Crystal & Symmetry & System & Functional & Remark & Result \\
\hline
InGaZnO4 & P2/m & Si on Ga's site next to interstitial F, Ga and Zn ordered in rows, charge +1, spin 1/2, about C1 symmetry, nucleus: O with 1 Ga at 1.82 Å and 1 Zn at 2.00 Å, with the most spin & DFT-HSE06 & a lower, rearranged state exists & ¹⁷O A$_{iso}$ -43.5 MHz; anisotropic ¹⁷O hyperfine coupling constant b (A∥ = a + 2b) -100 MHz; electric quadrupole interaction constant eQV_zz/h of O-17 -9.67 MHz; η 0.77; Voronoi spin population of the atom 0.622 electrons; s-orbital spin population in the atom's PAW sphere 0.010 electrons \\
monoclinic hafnium(IV) oxide & P2$_{1}$/c & substitutional Co impurity at the Hf site, charge +2, spin 3/2, about C1 symmetry, nucleus: O with 3 Hf at 2.06 to 2.12 Å, 5.2 Å from the atom with the most spin & DD-PBE0 on HSE06 geometries & a lower, rearranged state exists; the ground state is unsure & ¹⁷O A$_{iso}$ -4.28 MHz; anisotropic ¹⁷O hyperfine coupling constant b (A∥ = a + 2b) -5.30 MHz; electric quadrupole interaction constant eQV_zz/h of O-17 -0.80 MHz; Voronoi spin population of the atom 0.093 electrons \\
monoclinic zirconium(IV) oxide & P2$_{1}$/c & substitutional Fe impurity at the Zr site, charge +2, spin 3, about C1 symmetry, nucleus: O with 1 Fe at 1.85 Å and 2 Zr at 2.11 Å, 1.85 Å from the atom with the most spin & DD-PBE0 on HSE06 geometries & - & ¹⁷O A$_{iso}$ -2.28 MHz; anisotropic ¹⁷O hyperfine coupling constant b (A∥ = a + 2b) 2.77 MHz; electric quadrupole interaction constant eQV_zz/h of O-17 -5.01 MHz; Voronoi spin population of the atom 0.017 electrons \\
wurtzite zinc monoxide & P6$_{3}$mc & substitutional Pt impurity at the Zn site, charge +1, spin 1/2, about Cs symmetry, nucleus: O with 4 Zn at 1.98 to 1.99 Å, 3.4 Å from the atom with the most spin & DFT-HSE06 & - & ¹⁷O A$_{iso}$ -11.4 MHz; anisotropic ¹⁷O hyperfine coupling constant b (A∥ = a + 2b) -2.38 MHz; electric quadrupole interaction constant eQV_zz/h of O-17 0.49 MHz; η 0.05; Voronoi spin population of the atom 0.017 electrons; s-orbital spin population in the atom's PAW sphere 0.001 electrons \\
disilicon dinitride oxide & Cmc2$_{1}$ & defect pair of a vacancy on the Si sublattice and a vacancy on the O sublattice, charge -3, spin 1/2, about C1 symmetry, nucleus: O with 2 Si at 1.63 Å, 3.75 Å from the atom with the most spin & DD-PBE0 on HSE06 geometries & - & ¹⁷O A$_{iso}$ -4.22 MHz; anisotropic ¹⁷O hyperfine coupling constant b (A∥ = a + 2b) -0.33 MHz; electric quadrupole interaction constant eQV_zz/h of O-17 -5.53 MHz; Voronoi spin population of the atom 0.002 electrons \\
anatase titanium(IV) oxide & I4$_{1}$/amd & substitutional Fe impurity at the Ti site, charge +2, spin 2, about Cs symmetry, nucleus: O with 1 Fe at 1.84 Å and 2 Ti at 1.98 Å, 1.84 Å from the atom with the most spin & PBEsol on HSE06 geometries & a lower, rearranged state exists & ¹⁷O A$_{iso}$ -1.38 MHz; anisotropic ¹⁷O hyperfine coupling constant b (A∥ = a + 2b) -4.81 MHz; electric quadrupole interaction constant eQV_zz/h of O-17 -3.55 MHz; Voronoi spin population of the atom 0.082 electrons \\
bixbyite diindium trioxide & Ia$\bar{3}$ & substitutional Cu impurity at the In site, charge 0, spin 1, on the In site with 6 O at a mean 2.18 Å, about S6 symmetry, nucleus: O with 1 Cu at 2.06 Å and 3 In at 2.16 to 2.22 Å, 2.06 Å from the atom with the most spin, mean of 6 alike & r²SCAN on HSE06 geometries & in a test radical the isotropic part was over 25% off the all-electron value & ¹⁷O A$_{iso}$ -25.8 MHz; anisotropic ¹⁷O hyperfine coupling constant b (A∥ = a + 2b) -13.0 MHz \\
beta-Ga2O3 & C2/m & N on O's site next to interstitial H, charge +1, spin 1/2, on the O site with 3 Ga at a mean 1.87 Å, about C1 symmetry, nucleus: O with 3 Ga at 1.84 to 1.94 Å, 2.95 Å from the atom with the most spin & r²SCAN on HSE06 geometries & this charge is never the stable one; in a test radical the isotropic part was over 25% off the all-electron value & ¹⁷O A$_{iso}$ -5.82 MHz; anisotropic ¹⁷O hyperfine coupling constant b (A∥ = a + 2b) -5.19 MHz \\